Simulation summary

When Ru_i in diamond cubic Si (charge 0, spin 1, about Td symmetry, nucleus: Ru with 10 Si at 2.43 to 2.74 Å, part of the defect and with the most spin) is calculated with r2SCAN on HSE06 geometries, the atomic spin population (Voronoi partitioning) is 0.979 electrons.